crystal	case	theory	remark	initial-state gallium 1s core-electron binding energy minus its mean value in the film without defects [eV]	initial-state chemical shift of the Ga 1s XPS binding energy from the same atom's defect-free value [eV]
amorphous Ga-Zn oxide (Ga:Zn = 2:1)	Ga atom (bonded to 4 O; 2.67 Å from the defect) at interstitial H (charge -1; as a hydroxyl; nearest metals Zn at 2.2 Å, Zn at 2.5 Å, Ga at 2.5 Å, Ga at 2.7 Å and Ga at 2.7 Å)	r2SCAN meta-GGA	not checked against measurements; a learned potential made the glass; the structure isn't a minimum in HSE06; metals trap two of the electrons; includes a lasting rearrangement of the glass; without the cell's charged background, about 0.2 eV higher per unit of positive charge; with the core hole its sign may differ	-0.05	-0.11
amorphous Ga2O3 (a-Ga2O3)	Ga atom (bonded to 4 O; 3.35 Å from the defect) at an O vacancy holding one H (charge -1; as H on metal; the missing O was bonded to 3 Ga; nearest metals Ga at 1.5 Å, Ga at 1.8 Å, Ga at 2.2 Å, Ga at 3.3 Å and Ga at 3.4 Å)	r2SCAN meta-GGA	not checked against measurements; a learned potential made the glass; metals trap two of the electrons; without the cell's charged background, about 0.2 eV higher per unit of positive charge; with the core hole its sign may differ	-0.07	-0.21
a-InGaZnO (In:Ga:Zn = 3:2:1)	Ga atom (bonded to 4 O; 3.88 Å from the defect) at an O vacancy (charge +2; the missing O was bonded to 1 In, 1 Ga and 1 Zn; nearest metals In at 2.2 Å, Ga at 2.5 Å, Zn at 2.7 Å, Zn at 2.7 Å and In at 3.5 Å)	r2SCAN meta-GGA	not checked against measurements; a learned potential made the glass; without the cell's charged background, about 0.2 eV higher per unit of positive charge; with the core hole its sign may differ	-0.08	-0.04